Simulation summary

Sc5Co4Sn [P4/mmm] by PBEsol+DMFT → largest lasting magnetic moment of any d shell in the paramagnetic regime 0.228 Bohr magnetons, largest instantaneous d-shell magnetic moment 1.423 Bohr magnetons, quasiparticle mass renormalization 1.322
rhombohedral Zr2SrBaO6 [R3m, no. 160], pressure: 15 GPa by r2SCAN meta-GGA → atomic volume 13.5 Å³/atom
orthorhombic C2H4S2 [Pna2_1, no. 33], sheared by +1.5% between the [010] and [100] axes by PBEsol+D3(BJ) (remark: doubtful: the cell may not be fully relaxed) → average electron effective mass 2.44 m_0
Pb2CdTe3 [I4/mmm] by r2SCAN meta-GGA → density of states within about 0.2 eV of the Fermi energy 0.132 states/eV per atom
wurtzite MgS [P63mc] by DFT (PBEsol) → average electron effective mass 0.25 m_0
orthorhombic Y8P4TeSe3 [Imm2, no. 44], pressure: 0.5 GPa by DFT (PBEsol) → density of states within about 0.4 eV of the Fermi energy 0.358 states/eV per atom
monoclinic AgH4C2N3S2 [P2_1/c, no. 14] by evGW0@r²SCAN → calculated minimum direct band gap 4.448 eV
BaZnIn6 [P4/mmm] by PET-MAD-S 1.6 (machine-learned potential) → elastic stiffness coefficient c44 25.49 GPa, VRH Poisson's ratio 0.293, speed of sound (longitudinal, polycrystalline) 3.244 km s⁻¹, polycrystalline transverse sound velocity 1.757 km s⁻¹, θ_D from the mean sound velocity 193.3 K
V4W [R-3m], at 3 GPa by r2SCAN meta-GGA → lattice parameter a 4.259 Å, c lattice constant 13.02 Å, calculated density 9.437 g/cm^3, mean distance to the closest neighbouring atom 2.578 Å, minimum first-shell coordination distance d_min of V 2.574 Å, first-shell V bond distance (max.) 3.028 Å
monoclinic Nb2FeS6 [Cm, no. 8], +1.6% axial strain along [010] at fixed cross-section by r²SCAN+D3(BJ) → strain energy per atom 2.501 meV per atom, stress along the uniaxial loading direction (positive for tension) 2.714 GPa
C40 CrSi2 [P6_222, no. 180], +2% [11-20] uniaxial strain by r2SCAN meta-GGA → strain energy per atom 5.758 meV per atom, stress along the uniaxial loading direction (positive for tension) 7.798 GPa
hexagonal ZnTe [P6_3/mmc, no. 194], relaxed from P63/mmc by DFT-LDA → calculated E_gap 0.00 eV; vs experiment: ZnTe (sphalerite, F-43m): band gap = 2.25 eV (at Γ)
orthorhombic AlIn7P8 [Amm2, no. 38] by DFT (PBEsol) → lowest optical phonon frequency at Γ (imaginary shown as negative) 52.27 cm-1
monoclinic TiHf2SiO8 [P2/m, no. 10], pressure: 3 GPa by r2SCAN meta-GGA → first-shell Hf bond distance (max.) 2.095 Å, (V − V_0)/V_0 -1.174 %
CdHgSeTe [Pmm2], +3% biaxial strain in the (010) plane by r2SCAN meta-GGA → atomic volume 33.4 Å³/atom
tetragonal NaHS [P4/nmm, no. 129] by BEEF-vdW (remark: doubtful: it relaxed to a cell whose proportions differ from the given one's by over 8%) → 50th-percentile optical transition energy 7.811 eV
monoclinic TeSe2 [C2, no. 5] by HSE06+D3(BJ) → atomic volume 26.7 Å³/atom
CrAu2 [Pnma] by r2SCAN meta-GGA (remark: not the ground state) → speed of sound (longitudinal, polycrystalline) 3.415 km s⁻¹, polycrystalline transverse sound velocity 1.509 km s⁻¹, θ_D from the mean sound velocity 197.0 K
rhombohedral CsClF2 [R-3m, no. 166] by SCAN (remark: doubtful) → hole effective mass (harmonic mean over directions) 4.149 m_0
monoclinic CdAg2SiS2Se2 [C2, no. 5], biaxial ε_∥ = +1.6%, (001) plane by r2SCAN meta-GGA → threshold energy for strong absorption (10 per micrometer) 2.777 eV, optical reflectivity at a wavelength of 589 nm 22.77 %, refractive index at a wavelength of 589 nm 2.813, optical extinction coefficient at a wavelength of 589 nm 0.175, refractive index at a wavelength of 193 nm 2.222, optical extinction coefficient at a wavelength of 193 nm 1.523
VPt2S3Se3 [Cm], on the lattice of SnPt2S3Se3 by rev-vdW-DF2 → mean distance to the closest neighbouring atom 2.459 Å, mean distance d_avg of the 6 nearest atoms from the V site 2.496 Å
orthorhombic PtCd2O4 [Cmmm, no. 65], using the Ca2PtO4 cell parameters by PBE0-1/3 (remark: doubtful) → calculated minimum direct band gap 3.541 eV
orthorhombic Sn2Mo [Fddd, no. 70] by PET-OMat-S (machine-learned potential) → formation energy per atom 0.01 eV/atom
orthorhombic IrF4 [Fdd2, no. 43], biaxial ε_∥ = -1%, (100) plane by r2SCAN meta-GGA → first-shell Ir bond distance (max.) 2.018 Å, strain along the (100) plane normal 1.019 %